DFT results

* amorphous InGaZnO_x (In/Ga/Zn molar ratio 4/2/3), O atom (bonded to 1 Ga and 3 Zn; 3.76 Å from the defect) at interstitial H (charge +1; as a hydroxyl; nearest metals Zn at 2.3 Å, Zn at 2.4 Å, Zn at 2.8 Å, In at 2.9 Å and Zn at 2.9 Å): HSE06 on r²SCAN geometries (remark: such values missed their lab check; a learned potential made the glass) electric quadrupole coupling constant C_Q of the O-17 nucleus 4.05 MHz
* the transition state in the aqueous oxidation of the Si-H bond of Si(SiH3)3-H (a cluster model of silicon) by H2SO5, 3 further explicit waters, etchant at 1 mol/L, its parts already together, one-step oxidation; at this point: Si-O forms, H-O forms, Si-H breaks, O-O breaks and H transfer: B3LYP-D4/C-PCM interatomic distance r(Si-H) for the bond to the departing group 1.588 angstrom, imag. freq. (abs. value) 788 cm^-1, length of the forming Si–O bond 2.940 angstrom, angle between the forming bond and the leaving-group bond 8 degrees